DFT results

DFT-r2SCAN gives Cd1 H1 K2 Sb1 (P21/m, #11) a formation energy of -0.44 eV/atom.
DFT-r2SCAN predicts that Co2 La4 Zn3 (P2/m, #10) has a formation energy of -0.18 eV/atom.
rVV10 gives a 2D form of Hf2 Se10 V1 Zr2 (C2/m, #12) (1 ML) a formation energy of -1.03 eV/atom.
DFT-r2SCAN predicts that Pt1 Se6 Sn1 Ti1 (P312, #149) (remark: doubtful: it includes the strain energy of another functional's geometry) has a formation energy of -0.66 eV/atom.
DFT-r2SCAN predicts that Ba1 O6 Sn4 Sr1 (Amm2, #38) has a formation energy of -2.00 eV/atom.
SCAN+rVV10 gives Cr1 Se4 Ta2 Te2 (P3m1, #156) (remark: not the ground state; doubtful: it includes the strain energy of another functional's geometry) a formation energy of -0.51 eV/atom.
r2SCAN+D3(BJ)-ATM predicts that MgPt5Al2 (I4/mmm) (remark: doubtful: it includes the strain energy of another functional's geometry) has a formation energy of -0.93 eV/atom.
BLYP+D3(BJ) predicts that Cl6 Cs1 Li1 Te1 (P312, #149) has a formation energy of -1.52 eV/atom.
WC predicts that Co1 Fe1 Ga2 Hf2 Ir2 (P-4m2, #115) (remark: doubtful: it includes the strain energy of another functional's geometry) has a formation energy of -0.61 eV/atom.
DFT-PBEsol gives BaIrO3 (C2/c) a formation energy of -1.68 eV/atom.
WC gives AuIn2Sn2Sb (R-3m) (remark: doubtful: it includes the strain energy of another functional's geometry) a formation energy of -0.03 eV/atom.
MACE-MPA-0+D3(BJ) (machine-learned potential) predicts that Al4 As2 Ga1 Sb3 (R3m, #160) has a formation energy of -0.20 eV/atom.
r2SCAN+rVV10 predicts that Pb4CdSTe4 (R-3m) (remark: doubtful: it includes the strain energy of another functional's geometry) has a formation energy of -0.51 eV/atom.
Measurements on CaSiO3 (P-1) find a formation enthalpy of -1631.5 kJ/mol (wollastonite, 298.15 K). MACE-MPA-0 (machine-learned potential) gives breyite (CaSiO3) (P-1, #2) a formation energy of -3.17 eV/atom.
MACE-MPA-0 (machine-learned potential) gives Al2 Ba1 In6 (P4/mmm, #123) (remark: doubtful: it relaxed to a cell whose proportions differ from the given one's by over 8%) a formation energy of -0.10 eV/atom.
DFT-HSE06 predicts that Cd1 Hg3 Mg1 S5 (R3m, #160) has a formation energy of -0.62 eV/atom.
DFT-r2SCAN predicts that Ni2 Pt1 Ru3 (Pmma, #51) has a formation energy of 0.18 eV/atom.
TM predicts that Ba4 Br2 C2 Cl1 I1 N4 (P1, #1) (remark: doubtful: it includes the strain energy of another functional's geometry) has a formation energy of -1.55 eV/atom.
DFT-r2SCAN predicts that Al3 Ba6 O12 Sc1 (Amm2, #38) has a formation energy of -3.14 eV/atom.
r2SCAN-L predicts that Mg4 S1 Se4 Zn1 (P1, #1) (remark: doubtful: it includes the strain energy of another functional's geometry) has a formation energy of -1.30 eV/atom.
DFT (LDA) gives As7 Ga8 N1 (R3, #146) (remark: doubtful: it includes the strain energy of another functional's geometry) a formation energy of -0.20 eV/atom.
MACE-MPA-0 (machine-learned potential) gives P2 Pd1 Rh1 Sr1 (I-4m2, #119) a formation energy of -0.83 eV/atom.
DFT-HSE06 predicts that Fe1 Nb2 O6 (C2/m, #12) has a formation energy of -2.50 eV/atom.
DFT-HSE06 predicts that Ni8P (I4/mmm) (remark: doubtful: it includes the strain energy of another functional's geometry) has a formation energy of -0.14 eV/atom.